Computed values

compound, case, method, remark, result
bare TiN(100), "reaction [C2H2N3]* + MoO2Cl2 → Cl* + [C2H2N3]MoO2Cl* at a full inhibitor layer of 1,2,4-triazole (bound by triazole → C2H2N3* + ½ H2; 5.6 per nm²), 1.78 nm² cell, gas at 10 Pa", transition-state theory on r²SCAN+rVV10, "not checked against measurements; from a constrained structure, not a true saddle; the final products' energy is unknown; with estimated vibrations", "log10(r_net / s⁻¹) per site at 250 °C, competing reactions neglected -36.5; log10(r_net / s⁻¹) per site at 400 °C, competing reactions neglected -28.9; log10(r_net / s⁻¹) per site at 550 °C, competing reactions neglected -23.9"
OH-terminated amorphous HfO₂ (6.7 OH nm⁻²), "reaction O-H* + Hf(MeCp)2Me2 → O-Hf(MeCp)Me2* + MeCpH (Hf(MeCp)2Me2 = dimethylbis(methylcyclopentadienyl)hafnium) at a full inhibitor layer of (dimethylamino)trimethylsilane (bound by SiMe3(NMe2) + H* → SiC3H9* + C2H7N; 2.5 per nm²), less one molecule per cell,, 1.19 nm² periodic slab, gas held at 10 Pa", transition-state theory on optB88-vdW//r²SCAN+rVV10, not checked against measurements; one patch of a glass that a learned potential made; with estimated vibrations, "log10(r_net / s⁻¹) per site at 150 °C, competing reactions neglected -19.2; log10(r_net / s⁻¹) per site at 250 °C, competing reactions neglected -15.7; log10(r_net / s⁻¹) per site at 350 °C, competing reactions neglected -13.6"
amorphous Si3N4 with 4.3 NH2 and 4.3 NH per nm², "reaction C2F3O2* + H2 → CF3COOH + H* at a full inhibitor layer of CF3COOH (bound by CF3COOH + NH2* → C2O2F3* + NH3; 3.4 per nm²), 1.16 nm² cell, gas at 10 Pa", transition-state theory on rev-vdW-DF2//r²SCAN+rVV10, r2SCAN+rVV10 missed its lab check on layers' densities and losses; its edge-sharing tetrahedra may be unusually reactive; one patch of a glass that a learned potential made; the loss may only thin the layer; the slab has a lower form, "log10(r_net / s⁻¹) per site at 150 °C, competing reactions neglected -19.8; log10(r_net / s⁻¹) per site at 250 °C, competing reactions neglected -15.5; log10(r_net / s⁻¹) per site at 350 °C, competing reactions neglected -12.7; log10(r_net / s⁻¹) per site at 450 °C, competing reactions neglected -10.6"
OH-terminated amorphous SiO₂ (4.1 OH nm⁻²), "reaction O-H* + MoO2Cl2 → O-MoO2Cl* + HCl at a full inhibitor layer of (dimethylamino)trimethylsilane (bound by SiMe3(NMe2) + H* → SiC3H9* + C2H7N; 2.8 per nm²), 1.45 nm² periodic slab, gas held at 10 Pa", transition-state theory on optB88-vdW//r²SCAN+rVV10, not checked against measurements; one patch of a glass that a learned potential made; the slab has a lower form; with estimated vibrations, "log10(r_net / s⁻¹) per site at 250 °C, competing reactions neglected -7.8; log10(r_net / s⁻¹) per site at 400 °C, competing reactions neglected -6.3; log10(r_net / s⁻¹) per site at 550 °C, competing reactions neglected -5.3"